Computed values

* I atom transfer from adsorbed NiI2 to the Al-terminated NiAl(100) surface, leaving NiI*: r2SCAN+rVV10//rev-vdW-DF2 (remark: the same calculation in rev-vdW-DF2 missed its lab check) forward activation barrier from the adsorbed reactant 0.07 eV
* dissociation of adsorbed Cp into adsorbed cyclo[CCHCHCHCH] and an adsorbed H atom on Rh(100): optB88-vdW//rev-vdW-DF2 (remark: the same calculation in rev-vdW-DF2 missed its lab check) forward activation barrier from the adsorbed reactant 1.41 eV
* reaction Co(acac)3* → Co(CH3C(O)CHC(CH2)O)(acac)2* + H* on Co/Si-terminated CoSi(100) precovered with 1.3 acac per nm², 1.56 nm² cell, acac: acetylacetonate: r2SCAN+rVV10//rev-vdW-DF2 (remark: the same calculation in rev-vdW-DF2 missed its lab check on clean surfaces' barriers; the slab's lower magnetic state isn't used) forward activation barrier from the adsorbed reactant 0.55 eV
* fragmentation Ta(CH3)2(NH)(a) → Ta(CH3)2(a) + NH(a) on (10-11)-oriented ε-TaN with nitrogen termination: r2SCAN+rVV10//rev-vdW-DF2 (remark: the same calculation in rev-vdW-DF2 missed its lab check; the saddle has no imaginary mode on a rigid slab) forward activation barrier from the adsorbed reactant 1.08 eV